Calculated properties

Al at the bcc Mo Σ5(001) twist boundary, substitutional (Mo replaced), solute loading 1.01 atoms per nm²
functional: DFT (r2SCAN)
minimum Al–Mo separation: 2.56 Å
expansion normal to the boundary relative to the clean boundary: -0.01 Å